[r2SCAN+rVV10] adsorbate-free Si(001)-(2×1), reaction SiHCl(g) → SiHCl* (addition to dangling bonds; the Si atom bridges the two sites) at the two atoms of one dimer (bare Ge and bare Ge), 2.36 nm² cell (remark: not checked against measurements): reaction energy (from the separated reactants to the product) = -2.81 eV
[ωB97M-V//ωB97X-D3(BJ)] gas-phase dissociative ionization e⁻ + SiH3(CH2SiMe3) → SiH2(CH2SiMe3)⁺ (rearranged) + H + 2 e⁻ (remark: not checked against measurements): thermochemical threshold energy at 0 K = 9.91 eV
[transition-state theory on optB88-vdW//r2SCAN+rVV10] amorphous Si3N4, surface groups: 4.3 NH2/nm² + 4.3 NH/nm², reaction N-H* + AlHMe2 → N-AlHMe* + CH4 (AlHMe2 = hydridodimethylaluminium), 1.16 nm² cell, gas at 10 Pa (remark: r2SCAN+rVV10 missed its lab check on sticking probabilities; a higher saddle may lie on the way; its edge-sharing tetrahedra may be unusually reactive; one patch of a glass that a learned potential made; the slab has a lower form; with estimated vibrations): log10 of the rate constant of the reaction from the adsorbed state in s⁻¹ (250 °C) = 2.4
[harmonic transition-state theory on rev-vdW-DF2] Al(CH3)I* fragmentation step giving AlI* + CH3* on an Mo(110) slab (remark: this method missed its lab check on barriers; no saddle, as the path falls straight to the products): log10 of the backward rate constant in s⁻¹ (300 °C, per site at unit coverages) = 3.4